MnAl (Pm-3m, #221), Be at the Al position (Be_{Al}), site fraction 1/16 by HSE06 => density of states within about 0.4 eV of the Fermi level 0.306 states/eV per atom, spin polarisation near the Fermi level -49.34 %, net spin moment of the cell 59.45 μB, largest spin moment on one atom 3.944 μB
UGeTe (I4/mmm, #139), neutral vacant Te site (Va_{Te}), 30-atom supercell, elemental reference states by PBEsol => formation energy 3.4 eV
Mg3Zn5O8 (R3m, #160), neutral vacant Zn site (Va_{Zn}) (site 2 of 5), supercell of 48 atoms by r2SCAN => mean outward shift of the defect site's first shell of neighbours 0.247 Å, largest shift of a host atom 0.252 Å
MgZnPb6S6Se2 (Imm2, #44) by HSE06 => volume 25 Å³/atom
Fe4Ni3 (P-1, #2), neutral vacant Fe site (Va_{Fe}) (site 1 of 5), Fe-rich environment, 28 atoms per supercell by r2SCAN => formation energy 1.5 eV
Ti4GaC2As (P-6m2) by r2SCAN => formation energy -1.0 eV/atom
Sc5Pd2Au (I4/mcm), Hf substituting for Sc (12-fold site), 1 in 20 by SevenNet-l3i5 (machine-learned potential) => substitution energy 0.4 eV
La2AgSi3 (P-6m2, #187), (11-20) surface plane, t_film = 6.3 Å by r2SCAN+SOC => work function 3.7 eV
LiCe2O3H (Immm, #71) by HSE06 (remark: doubtful) => calculated band gap 1.0 eV
Ga2AsSb (P21, #4), (100) surface plane, t_film = 7.6 Å by PBEsol (remark: doubtful: the gap is so narrow that the bands may be crossed or inverted) => calculated smallest direct gap 0.286 eV; vs measured: bulk GaAs0.5Sb0.5 (alloy, F-43m): band gap 0.81 eV
YPd9In2 (P4/mmm, #123), neutral N at an interstitial site (N_{i}), 24-atom supercell, elemental reference states by SevenNet-l3i5 (machine-learned potential) => formation energy 1.5 eV
Hf4FeNiAs2 (Pm, #6) by r2SCAN => volume 17 Å³/atom